First-principles data

Formula	Symmetry	Case	Functional	Remark	Result
orthorhombic Ag2GeTe3	Imm2	-	r²SCAN+rVV10	-	average volume per atom 30.8 A^3/atom
tetragonal Rh2KAs2	I4/mmm	(001) surface plane, another termination	DFT (PBE)	-	surface formation energy 0.42 J/m²
tetragonal SnPt2Lu5	I4/mcm	-	DFT (PBE)	-	volumetric mass density 11.79 g/cm^3; energy relative to competing phases 16 meV atom⁻¹; cohesive energy 5.28 eV per atom; density of states at the Fermi energy 0.90 per eV per atom
TlBiO2	C2/c	-	r2SCAN meta-GGA	-	average volume per atom 21.9 A^3/atom
tetragonal Rh2TbSi2	I4/mmm	(116) surface plane	r2SCAN meta-GGA	-	vacuum work function 3.99 eV
Si: the Si(001) surface with 1 C, 2 Cl and 1 Si added, structure a1eb27	-	-	our DFT code (PBEsol)	-	total energy change from the initial state -0.38 eV
monoclinic Pb5O4I2	C2/m	-	r²SCAN+rVV10	-	magnetic moment per atom 0.00 μ_B/atom
rhombohedral Ti2CBi2	R-3m	-	r2SCAN meta-GGA	-	magnetic moment per atom 0.00 μ_B/atom
SrZrSb	I4/mmm	-	DFT (PBE)	-	E_form -0.70 eV per atom
cubic HgCsCl3	-	-	r²SCAN+rVV10	-	E_form -1.50 eV per atom
tetragonal potassium lanthanum fluoride	P4/mmm	-	HSE06 hybrid DFT	-	calculated band-gap energy 9.00 eV
Heusler AlTaNi2	-	-	r2SCAN meta-GGA	-	E_form -0.47 eV per atom
thiogallate-type cadmium thioaluminate	-	-	r2SCAN meta-GGA	-	magnetic moment per atom 0.00 μ_B/atom
CsNbF6	R-3	-	r2SCAN meta-GGA	-	high-frequency dielectric constant ε_∞ (r2SCAN) 2.20
Cu on Rh(100), at 330 K and 0.03 ML/s	-	-	VASP (PBE)	-	terrace diffusion barrier 0.561 eV; step-down diffusion barrier 0.402 eV; common logarithm of the number of islands per square centimeter 12.68; exposed seed fraction at a nominal coverage of 1 ML 7.54 %; proportion of atoms entering the seed by place exchange 0.0 %
B-doped diamond (C) grown at 1700 °C with a dopant concentration of 10^20.27 cm⁻³	-	-	VASP (PBEsol)	an upper limit	base-10 logarithm of the compensating charge per cubic centimeter 12
orthorhombic CdLi2Cl4	Imma	-	G0W0 from r²SCAN	-	calculated QP gap at the G0W0 level 6.55 eV
AlAsO4	I41md	-	r²SCAN+rVV10	-	shear modulus μ 154 GPa; E 379 GPa
orthorhombic AgNa3O2	Ibam	neutral Ag vacancy (V_Ag)	r2SCAN meta-GGA	-	net moment change per monovacancy (ΔM_vac) 0.00 μ_B
orthorhombic AlMgSi	Pnma	-	r2SCAN meta-GGA	-	magnetic moment per atom 0.00 μ_B/atom
NaSbClF5	P1	-	r²SCAN+rVV10	or more	effective hole mass m_h* along the direction of largest mass 50 m_0
monoclinic Pd3SrCsSb3	C2/m	-	r2SCAN meta-GGA	-	average volume per atom 27.0 A^3/atom
orthorhombic Cu4Y3Si4	Immm	-	r2SCAN meta-GGA	-	calculated band-gap energy 0.00 eV
cubic Be2PtIr	Fm-3m	-	DFT (PBE)	-	magnetic moment per atom 0.00 μ_B/atom